Calculated properties

| Formula | Space group | System | Method | Remark | Result |
|---|---|---|---|---|---|
| IGZO (InGaZnO4) | No. 10 | sulfur on the oxygen site (SO), cations ordered, O site, first shell of 2 Ga + 2 Zn with mean distance 2.03 Å, m_tot = 0 μB at q = +2 and 1 μB at q = +1, metastable (not lowest-energy) state at q = +2 | HSE06 | one charge is never the lowest (negative U); a lower electronic state was found; one vibration describes it poorly; from an extrapolated curve; such values missed their lab check | Huang-Rhys parameter for charge state +1, from the relaxed geometry of charge state +2 140 |
| 4H-SiC(0001) surface functionalized with one OH at each top-layer Si site | - | F atom (bonded to Hf) of intact adsorbed HfF4, at a coverage of 1.02/nm² | HSE06 ΔSCF on r2SCAN+rVV10 geometries | its lab check passed, but had no case like this; an idealized termination | BE(F 1s) relative to E_vac of the surface prior to adsorption (single-line experimental calibration) 688.63 eV |